First-principles data

compound, space group, system, method, lowest zone-centre optic mode frequency (negative when imaginary) [cm-1]
CdZnF4, "Cmmm, No. 65", at 9 gigapascals, PET-MAD-S 1.6+D3(BJ) (machine-learned potential), -98.72
LaAu2Si2, "I4/mmm, No. 139", -, DFT-r2SCAN, 57.80
Hg2CuSn, "Fm-3m, No. 225", -, PET-OMat-S (machine-learned potential), -56.11
ScGa2In3N6, "Cm, No. 8", -, DFT-PBEsol, 87.43